Calculated properties

thermal ALD recipe for Ir on Ir(111) (Ir(acac)3 dose, purge, N2H4 dose, purge), doses: 10 Pa for 2 s then 100 Pa for 10 s, with 5 s purges, acac: acetylacetonate by a mean-field microkinetic model on rev-vdW-DF2 (worse than guessing on published processes) (remark: this model missed its lab check; the model has no sink for the precursor's carbon, so any that stays limits growth; rests on which adsorbates are assumed to crowd each other; the precursor may go on decomposing, so the real window may end far lower; the film may be impure) → lower limit of the ALD temperature window (scanned from 50 to 400 °C) 350 °C
thermal ALD of Rh on Rh(111) from Rh(hfac)(CO)2, then O2, doses: 10 Pa for 2 s then 100 Pa for 10 s, with 5 s purges, hfac: hexafluoroacetylacetonate by a mean-field microkinetic model on r²SCAN+rVV10//rev-vdW-DF2 (worse than guessing on published processes) (remark: this model missed its lab check; the model has no sink for the precursor's carbon, so any that stays limits growth; the slab's lower magnetic state isn't used) → lower limit of the ALD temperature window (scanned from 50 to 400 °C) 325 °C
thermal ALD of Ru on Ru(0001) from Ru(chd)(CO)3, then O2, then H2, doses: 10 Pa for 2 s then 100 Pa for 10 s then 100 Pa for 10 s, with 5 s purges, chd: 1,3-cyclohexadiene by a mean-field microkinetic model on optB88-vdW//rev-vdW-DF2 (worse than guessing on published processes) (remark: this model missed its lab check; the model has no sink for the precursor's carbon, so any that stays limits growth) → lower limit of the ALD temperature window (scanned from 50 to 400 °C) 75 °C
thermal-mode ALD Mo on Mo(110) (precursor: MoF5, co-reactant: SiH4), doses: 10 Pa for 2 s then 100 Pa for 10 s, with 5 s purges by a mean-field microkinetic model on rev-vdW-DF2 (worse than guessing on published processes) (remark: this model missed its lab check; some by-products' volatility is assumed; rests on which adsorbates are assumed to crowd each other; the film may be impure; by-products leave only because the model's crowding weakens their binding) → lower limit of the ALD temperature window (scanned from 50 to 400 °C) 75 °C, maximum ALD window temperature in a 50–400 °C scan 400 °C